Simulation summary

crystal, space group, theory, enthalpy of formation [eV/atom]
orthorhombic AlBNP, No. 26, LDA, -0.73
trigonal GaAsSiS, No. 156, r2SCAN+D3(BJ), -0.44
tetragonal Hf₃Ru₂Pt intermetallic, No. 123, PET-OMat-S (machine-learned potential), -0.83
orthorhombic Sr₂CdBi₂ intermetallic, No. 36, optB88-vdW, -0.75